| crystal | case | functional | remark | result |
|---|---|---|---|---|
| H-containing S_C complex near the SiO2/4H-SiC(11-20) interface | 2.2 Å into the 4H-SiC from interface 1 | HSE06 | one site in one model; one charge is only metastable; this method missed its lab check | thermodynamic transition level ε(+1/0) relative to the 4H-SiC valence band maximum 3.14 eV |
| V_Si near the interface of Al2O3 on the 4H polytype of SiC, (0001) face | 0.8 Å into the 4H-SiC from interface 1, the Si face, (0001), of 4H-SiC against Al2O3, at a site bonded to 3 C + 1 O | r²SCAN | one site in one model; a metastable level in HSE06; includes a wider rearrangement of the stack; a broken-symmetry spin state; the same calculation in HSE06 missed its lab check | thermodynamic transition level ε(-1/-2) relative to the 4H-SiC valence band maximum 1.40 eV |